PBE run on ordered FeSe0.5Te0.5 (P-6m2), (11-20)-oriented surface, 4.0 Å slab finished: surface energy γ = 0.3 J/m^2